Calculated properties

Na2AuBi (space group Cmcm) by r2SCAN+rVV10 → magnitude of the Au quadrupole coupling constant 447 MHz, Au NQR frequency ν$_{NQR}$ (highest line) 242 MHz
GdAuSn (space group P63mc) by r2SCAN → magnitude of the Au quadrupole coupling constant 58.6 MHz, Au NQR frequency ν$_{NQR}$ (highest line) 29.3 MHz
AlGa$_{2}$Ir$_{2}$NiZr$_{3}$ (space group No. 38) by r2SCAN → magnitude of the Ir quadrupole coupling constant 837 MHz, Ir NQR frequency ν$_{NQR}$ (highest line) 420 MHz
AuAg$_{2}$LiBr$_{6}$ (space group No. 1) by r2SCAN+rVV10 → magnitude of the Au quadrupole coupling constant 69.5 MHz, Au NQR frequency ν$_{NQR}$ (highest line) 36.7 MHz
IrPd$_{2}$Te$_{6}$ (space group No. 162) by r2SCAN+rVV10 → magnitude of the Ir quadrupole coupling constant 147 MHz, Ir NQR frequency ν$_{NQR}$ (highest line) 73.3 MHz
HgCu$_{2}$I$_{3}$Br (space group No. 8) by r2SCAN+rVV10 → magnitude of the Hg quadrupole coupling constant 104 MHz, Hg NQR frequency ν$_{NQR}$ (highest line) 53.9 MHz
OsPb$_{2}$Tl$_{2}$O$_{6}$ (space group No. 12) by r2SCAN → magnitude of the Os quadrupole coupling constant 98.9 MHz, Os NQR frequency ν$_{NQR}$ (highest line) 49.5 MHz
AuIrZr$_{4}$ (space group No. 123) by r2SCAN → magnitude of the Au quadrupole coupling constant 257 MHz, Au NQR frequency ν$_{NQR}$ (highest line) 128 MHz
Sn$_{2}$Au$_{4}$K (space group No. 120) by r2SCAN → magnitude of the Au quadrupole coupling constant 204 MHz, Au NQR frequency ν$_{NQR}$ (highest line) 113 MHz
AuPd$_{6}$Ni$_{2}$ (space group No. 12) by r2SCAN → magnitude of the Au quadrupole coupling constant 35.1 MHz, Au NQR frequency ν$_{NQR}$ (highest line) 18.5 MHz
LaAu2Si (space group Cmcm) by r2SCAN → magnitude of the Au quadrupole coupling constant 168 MHz, Au NQR frequency ν$_{NQR}$ (highest line) 87.5 MHz
AuRhTaTi (space group No. 99) by r2SCAN → magnitude of the Au quadrupole coupling constant 308 MHz, Au NQR frequency ν$_{NQR}$ (highest line) 154 MHz